Calculated properties

Ca3PdN (space group Pm-3m); RPA on RPBE's orbitals, for r2SCAN+rVV10's lowest face; γ_RPA 0.77 J/m2